Simulation summary

Compound & Symmetry & System & Method & Remark & Result \\
\hline
hexagonal MoN2V & P-6m2 & +2% biaxial strain in (0001), no Poisson relaxation & DFT (PBEsol) & - & density of states within about 0.2 eV of the Fermi energy 0.566 states/eV per atom; elastic strain energy 17.70 meV/atom; average in-plane normal stress (+ tensile, − compressive) 14.83 GPa \\
Si-II & - & - & GFN1-xTB (tight binding) & - & density of states within about 0.2 eV of the Fermi energy 0.535 states/eV per atom; ⟨vF⟩ 7.966 10⁵ m/s \\
hexagonal MoSe2TaTe2 & P-6m2 & - & WC & - & density of states within about 0.2 eV of the Fermi energy 0.784 states/eV per atom \\
SnSi3 & R3m & on the lattice of GeSi3 & DFT (PBEsol) & - & density of states within about 0.2 eV of the Fermi energy 0.120 states/eV per atom \\
cubic InTe & Pm-3m & - & PBE+D3(BJ) & doubtful & density of states within about 0.2 eV of the Fermi energy 0.560 states/eV per atom; ⟨vF⟩ 7.902 10⁵ m/s \\
trigonal Bi2SbTe3 & P-3m1 & - & DFT (PBEsol) & - & density of states within about 0.2 eV of the Fermi energy 0.570 states/eV per atom; Voigt–Reuss–Hill shear modulus 15.97 GPa; Hill Young's modulus EH 43.31 GPa; elastic stiffness coefficient c11 89.54 GPa; elastic stiffness coefficient c12 44.81 GPa; elastic stiffness coefficient c13 41.81 GPa \\
hexagonal Be & P63/mmc & -1.6% (0001) biaxial strain & AM05 & - & density of states within about 0.2 eV of the Fermi energy 0.064 states/eV per atom; elastic strain energy 4.448 meV/atom; average in-plane normal stress (+ tensile, − compressive) -6.311 GPa \\
trigonal S6Sn2Ta & P-3m1 & - & DFT-LDA & - & density of states within about 0.2 eV of the Fermi energy 0.234 states/eV per atom \\
simple cubic BaBiO3 & - & - & RPBE & - & density of states within about 0.2 eV of the Fermi energy 0.183 states/eV per atom \\
WMo & Cmmm & +1.6% uniaxial strain along [001], other dimensions held & DFT (PBE) & - & density of states within about 0.2 eV of the Fermi energy 0.555 states/eV per atom; ⟨vF⟩ 7.516 10⁵ m/s; uniaxial normal stress (compression negative) 6.791 GPa \\
Mg2Bi & I4/mmm & - & r2SCAN meta-GGA & - & density of states within about 0.2 eV of the Fermi energy 0.431 states/eV per atom; ⟨vF⟩ 10.25 10⁵ m/s; relative total energy (P6/mmm phase taken as zero) -117.4 meV/atom \\
tetragonal C3Ge2Si5 & I-4m2 & - & DFT (PBE) & - & density of states within about 0.2 eV of the Fermi energy 0.213 states/eV per atom \\
tetragonal ordered TiTa0.5Nb0.5Ru2 & P4/mmm & - & DFT (PBEsol) & doubtful & density of states within about 0.2 eV of the Fermi energy 0.822 states/eV per atom \\
tetragonal Al2CsZn2 & I4/mmm & - & DFT-LDA & - & density of states within about 0.2 eV of the Fermi energy 0.607 states/eV per atom \\
GeSi3C3Sn & Cm & -0.5% biaxial strain in the (100) plane & PBE+D3(BJ) & - & density of states within about 0.2 eV of the Fermi energy 0.101 states/eV per atom \\
orthorhombic MoTi & Cmmm & - & DFT (PBEsol) & - & density of states within about 0.2 eV of the Fermi energy 1.073 states/eV per atom \\